Simulation summary

r²SCAN run on NaLiRaSnTe4 (I-4, #82) finished: enthalpy of formation = -1.07 eV/atom
r²SCAN run on HoFe3Zn2 (P6/mmm, #191) finished: DOS near E_F (about ±0.2 eV) = 0.768 states/eV per atom, spin polarization near the Fermi level = -51.60 %, shear modulus (VRH average) = 51.23 GPa, Hill-averaged Young's modulus = 132.0 GPa, C11 = 170.7 GPa, C12 = 86.86 GPa
HSE06 run on Y2Al3InN6 (P1, #1) finished: photon energy at which the absorption coefficient reaches 10 μm⁻¹ = 4.342 eV, optical reflectivity at a wavelength of 589 nm = 17.68 %, refractive index at a wavelength of 589 nm = 2.451, extinction coefficient at 589 nm = 0.000, refractive index at a wavelength of 193 nm = 2.752, extinction coefficient at 193 nm = 1.674
HSE06 run on BaLaNS (Pca21) finished: mean atomic volume = 28.2 Å^3/atom
MACE-MPA-0 (machine-learned potential) run on Pb7SnSe8 (Fm-3m, #225), at the lattice parameters of Pb7SnS8 finished: bulk elastic modulus = 73 GPa
GGA-PBEsol run on BaAuAlH6 (F-43m, #216) finished: enthalpy of formation = -0.16 eV/atom
CAM-B3LYP run on Cu2ZnTiS2Se2 (Fmm2) finished: calculated energy gap = 4.08 eV
MACE-MPA-0 (machine-learned potential) run on Ta5Nb (P-3m1, #164) finished: wavenumber of the lowest-lying optical phonon at the Brillouin zone centre (negative if imaginary) = 80.79 cm^-1
r²SCAN run on La4OsRhFe2Si8 (Cm, #8) finished: DOS near E_F (about ±0.4 eV) = 0.465 states/eV per atom
r²SCAN run on L12 TiRh3 (remark: doubtful: the k-mesh, or the interpolation on it, may be too coarse) finished: DOS near E_F (about ±0.2 eV) = 0.864 states/eV per atom
HSE06+D3 run on LiO2Br (P42/ncm), -2.4% biaxial strain in the (001) plane finished: calculated energy gap = 3.06 eV
MACE-MPA-0 (machine-learned potential) run on Pd2MnGa (Fm-3m, #225), under 5 GPa finished: mean atomic volume = 14.5 Å^3/atom
GGA-PBEsol run on RuAl2B2 (P4/mbm, #127) finished: bulk elastic modulus = 219 GPa
HSE06 run on CoIn2TiO6 (R3) finished: calculated energy gap = 3.14 eV
HSE06+D3 run on CI3F3Ge (C2/m, #12) (remark: doubtful) finished: directional harmonic mean hole mass ⟨1/m_h*⟩⁻¹ = 1.766 m_e
HSE06 run on AlGaTeSSe (Pc, #7), sheared by +2.25% between the [100] and [010] axes finished: calculated smallest direct gap = 2.849 eV
PET-OMAD-S (machine-learned potential) run on Sn2BAs (Cmcm, #63) (remark: without LO-TO splitting) finished: ω_max(Γ) = 1189 cm^-1
GGA-PBEsol run on zircon-type ScVO4, -3% (110) biaxial strain finished: E_strained − E_unstrained = 15.21 meV per atom, average in-plane stress (tensile positive) = -7.020 GPa
GGA-PBEsol run on FeRh4AuGa2 (P4/mmm, #123) finished: shear modulus (VRH average) = 58.74 GPa, Hill-averaged Young's modulus = 161.6 GPa, C11 = 286.2 GPa, C12 = 144.1 GPa, C13 = 212.0 GPa, C33 = 250.7 GPa
PBEsol+SOC run on Cs2NbBr4I2 (I4/mmm, #139) (remark: doubtful: a missing or small moment may come from starting with too little spin, or none) finished: DOS near E_F (about ±0.2 eV) = 1.088 states/eV per atom
PET-OMat-S (machine-learned potential) run on Ni2Ru7 (Immm, #71) finished: shear modulus (VRH average) = 141.9 GPa, Hill-averaged Young's modulus = 361.8 GPa, ν_VRH = 0.275, longitudinal wave speed c_L in a polycrystal = 6.304 km s⁻¹, transverse sound velocity v_t of the polycrystalline aggregate = 3.512 km s⁻¹, θ_D from elastic constants = 492.2 K
rev-vdW-DF2 run on As4S2TeSeCl4 (Cm, #8) (remark: doubtful: it relaxed to a cell whose proportions differ from the given one's by over 8%) finished: mean atomic volume = 24.1 Å^3/atom
GGA-PBEsol run on Pb3Cd3SSe5 (P3m1, #156) finished: mean atomic volume = 32.1 Å^3/atom
TPSSh run on Zr2Sn2S5Se3 (P3m1), at 8 GPa finished: calculated smallest direct gap = 1.581 eV